MnFeN2 (102) surface (space group I-42d) / DFT (r2SCAN) / work function 4.45 eV
MnAl3 (111) surface (space group I4/mmm) / DFT (r2SCAN) / work function 4.25 eV
HfZn (211) surface (space group Pm-3m) / DFT (r2SCAN) / work function 3.89 eV
GdCo2Ga2 (103) surface (space group I4/mmm) / DFT (r2SCAN) / work function 4.32 eV
Y2CrNiSi4 (013) surface (space group Pmmn) / DFT (r2SCAN) / work function 3.69 eV
D019 TiCo3 (20-21) surface / DFT (r2SCAN) / work function 4.50 eV
AgNiO3 (130) surface (space group Cmmm) / DFT (r2SCAN) / work function 4.93 eV
CrMnFeC (110) surface (space group Pna21) / DFT (r2SCAN) / work function 4.33 eV
TaAsTe (001) surface (space group Immm) / DFT (r2SCAN) / work function 4.84 eV
ScPtZn2 (021) surface (space group Pmmn) / DFT (r2SCAN) / work function 4.15 eV
ThMnCoSn2 (100) surface (space group P4/nmm) / DFT (r2SCAN) / work function 4.10 eV
Ti2Mn4AlSi (space group P4/mmm), (112) surface / DFT (r2SCAN) / work function 4.21 eV
TiCo2Be (210) surface (space group Fm-3m), non-spin-polarized / DFT (r2SCAN) / work function 4.03 eV
Ti2CuZn3 (10-10) surface (space group P63/mmc) / DFT (r2SCAN) / work function 3.99 eV
LaHg2 (space group P6/mmm), (10-11) surface / DFT (r2SCAN) / work function 3.34 eV
ScHg2Sn (space group I4/mmm), (116) surface / r²SCAN+rVV10 / work function 3.92 eV